Q: What does r2SCAN ΔSCF give for a Zn atom (neighbours O at 1.88, 1.94 and 2.11 Å; H at 1.67 Å; nearest metal In at 2.98 Å; 1.67 Å from the defect) at interstitial H (charge -1; as H on metal; nearest metals Zn at 1.7 Å, In at 1.8 Å, Ga at 3.0 Å, Zn at 3.0 Å and Ga at 3.5 Å) in a-InGaZnO$_{4}$ (cooling rate 270 K/ps) (remark: not checked against measurements; a learned potential made the glass; usually not the lowest form at this charge; without the cell's charged background, about 0.2 eV higher per unit of positive charge)?
A: The ΔE$_{B}$(Zn 2p) with respect to the pristine-film Zn average is -0.12 eV.